Simulation summary

[DFT (PBEsol)] Ir2CuZn3 [Cmmm]: heat of formation = -0.16 eV per atom